{"compound": "monoclinic HfO2", "space_group": "P2_1/c, no. 14", "system": "nearest-neighbor Lu_Hf–Ta_Hf pair, charge +1, spin 1/2, about C1 symmetry, nucleus: Ta with 7 O at 1.91 to 2.21 Å, part of the defect, 3.71 Å from the atom with the most spin", "method": "PBEsol on HSE06 geometries", "Voronoi spin population of the atom [electrons]": -0.002}